compound; space group; method; result
Sr3Sn4Sb; No. 140; r2SCAN; "ε′(633 nm) -0.66; ε″(633 nm) 21"
Na3Ag2Sn4; No. 12; r2SCAN; "occupation n_4d per Ag atom 9.8; normalized first moment of the occupied Ag 4d projected density of states about EF -4.84 eV; occupation n_5s per Sn atom 1.5; normalized first moment of the occupied Sn 5s projected density of states about EF -7.34 eV; occupation n_5p per Sn atom 3.0; normalized first moment of the occupied Sn 5p projected density of states about EF -2.41 eV"
Ca4Pd3Si; No. 25; r2SCAN; N(EF) 0.45 per eV per atom
ordered In0.5Al0.5Se; No. 8; r²SCAN+rVV10; calculated lowest direct bandgap 1.04 eV
La2Ta2O5Se2; No. 139; HSE06; calculated bandgap energy 0.00 eV
CaCuCo2F8; Cmmm; HSE06; calculated bandgap energy 3.32 eV
PdTi3Te6; No. 148; r2SCAN; "volume-specific absorption cross-section σ_abs/V of a small sphere in H₂O (400–700 nm) 16 μm²/μm³; volume-specific absorption cross-section σ_abs/V of a small sphere in H₂O (700–1350 nm) 7.0 μm²/μm³"
MgB9N; No. 166; r2SCAN; compression modulus 216 GPa